LAK on r²SCAN geometries run on non-crystalline InGaZnO4 formed by cooling at 3 kelvin per picosecond, O atom (bonded to 3 In and 1 Ga; 2.75 Å from the defect) at an O vacancy (charge +2; the missing O was bonded to 3 Ga; nearest metals Ga at 1.7 Å, Ga at 2.1 Å, Ga at 2.7 Å, Ga at 2.7 Å and In at 3.3 Å) (remark: such values missed their lab check; a learned potential made the glass; includes a lasting rearrangement of the glass) finished: ¹⁷O quadrupolar coupling constant C_Q = 2.76 MHz